DFT results

DFT (PBEsol) predicts that Ga₂In₂AsP₃ (space group C2, No. 5) has a maximum zone-centre phonon frequency ω_max of the modelled cell of 359.9 cm-1 and an enthalpy of mixing ΔH_mix from the I4̄2d end members InGaP₂ and InGaAs₂ of 3.276 meV/atom.
DFT (r2SCAN) gives AgPt₅Pd₃ (space group Imm2, No. 44) a volume per atom of 15.3 Å^3/atom.
PET-OMat-S+D3(BJ) (machine-learned potential) gives LiAlTe2 (space group I-42d) a volume per atom of 28.9 Å^3/atom.
DFT (r2SCAN) predicts that Rh₄W (space group I4/mmm, No. 139) has a volume per atom of 14.2 Å^3/atom.
SevenNet-l3i5 (machine-learned potential) predicts that Ir₂TaZr₅ (space group P4̄m2, No. 115) has a C44 of 22.41 GPa, a Poisson's ratio (Hill) of 0.421, a v_L (polycrystal) of 3.972 km/s, a polycrystalline shear wave velocity of 1.467 km/s and a Debye temperature from elastic constants of 184.0 K.
optB88-vdW gives GaZnLa (space group P4/nmm, No. 129) a density of states N(E) averaged over approximately E_F ± 0.2 eV of 0.749 states/eV per atom.
DFT (PBEsol) gives NbTaK₂O₆ (space group Imm2, No. 44) a wavenumber of the lowest-lying optical phonon at the Brillouin zone centre (negative if imaginary) of -29.90 cm-1, an average high-frequency dielectric constant of 5.588 and a mean long-wavelength refractive index of 2.364. Measurements on KTa0.5Nb0.5O3 (alloy) find a refractive index of 2.275 (film, at 488 nm).
hybrid DFT (HSE06) gives GaAuSr₄ (space group P4/mmm, No. 123) a volume per atom of 37.6 Å^3/atom.
DFT (PBEsol) predicts that BaZn2O3 (space group Immm) has a static dielectric constant κ of 26.7.
HISS predicts that ZrSi₂CGe₂ (space group Imm2, No. 44) (under biaxial strain of +3% in the (100) plane, other dimensions fixed) has a calculated band gap E_g of 0.00 eV.
SevenNet-0+D3(BJ) (machine-learned potential) predicts that MgCaRb₂F₆ (space group Fm3̄m, No. 225) (under 4.5 GPa pressure) (remark: without LO-TO splitting) has a highest-frequency Γ mode without LO–TO splitting of 516 cm-1.
PBEsol+SOC gives HgNa₂Cs₂As₂ (space group R3̄m, No. 166) a C33 of 26.47 GPa, a C44 of 1.01 GPa, a Poisson's ratio (Hill) of 0.408, a v_L (polycrystal) of 2.095 km/s, a polycrystalline shear wave velocity of 0.827 km/s and a Debye temperature from elastic constants of 83.77 K.